Computed values

Y2ZrO5 (C2/c) | DFT-r2SCAN | E_f: -3.77 eV/atom
Ti2TlC MAX phase | DFT-r2SCAN | E_f: -0.68 eV/atom